Simulation summary

compound & case & functional & remark & result \\
\hline
Mo/Ru interface with (001)_bcc ∥ (10-10)_hcp & lower crystal first, 7:6 ratio of surface cells, max. strain 1.5%, 11° between close-packed directions of adjacent crystals & r2SCAN & this method missed its lab check; an idealized interface; it has moments that may be an artifact; a lower structure may exist & work of adhesion between lower Mo and upper Ru 4.99 J/m^2 \\
bcc Mo(110) / one sheet of graphene / bcc Mo(110) junction & listed bottom to top, matched 6:8:6 in surface cells, largest strain 2.3%, twist angles 7° then 7° between close-packed rows of neighbouring layers, using the sheet's zigzag rows & r2SCAN+rVV10 & the same calculation in r2SCAN missed its lab check; an idealized interface; a layer is distorted or partly rebuilt & work of adhesion (between the graphene and the upper Mo) 1.46 J/m² \\
coincidence interface of Cu(111) with two sheets of graphene & supercell with 12:13 surface unit cells, rotation angle 16.1°, in-plane strains in graphene of -1.5% and -1.5% & r2SCAN & this method missed its lab check; an idealized interface & interfacial adhesion energy 0.11 J/m^2 \\
fcc Rh(111) / 7 atomic planes of N-terminated WC-type TaN(0001) / fcc Rh(111) junction & films in order from the bottom, supercell of 16/13/16 surface cells, strained ≤ 1% to match, close-packed rows of each film at 14° then 14° to those of the film below, lower and upper leads as twin variants & PBEsol & the same calculation in r2SCAN missed its lab check; an idealized interface & Wad between the TaN and the upper Rh 2.84 J/m^2 \\
coincidence interface of Si-terminated CoSi2(111) with two sheets of graphene & supercell with 3:7 surface unit cells, rotation angle 10.9°, in-plane strains in graphene of 0.1% and 0.1% & r2SCAN & this method missed its lab check; an idealized interface & interfacial adhesion energy 0.09 J/m^2 \\
C40 VSi2(0001) / 7 atomic planes of N-terminated rock-salt TiN(111) / C40 VSi2(0001) junction & stacking sequence from the bottom, 3:7:3 surface-cell match, coherency strain at most 0.6%, relative azimuthal rotation of close-packed rows between neighbours 18° then 18° & r2SCAN & this method missed its lab check; an idealized interface; a lower structure may exist & work of adhesion, TiN and upper VSi2 2.65 J/m^2 \\
the rock-salt TiN(001) / fcc Rh(111) junction & listed from the bottom up, matched at 11:16 surface cells, strained by up to 1.2%, each crystal's close-packed rows turned from the last one's by 4° & PBEsol & the same calculation in r2SCAN missed its lab check; an idealized interface & work of adhesion of Rh on TiN 2.20 J/m^2 \\
the Si-terminated fluorite CoSi2(111) / C11b WSi2(110) junction & listed from the bottom up, matched at 4:3 surface cells, strained by up to 2.3%, close-packed rows parallel & r2SCAN & this method missed its lab check; an idealized interface & work of adhesion between CoSi2 (bottom) and WSi2 (top) 2.45 J/m^2 \\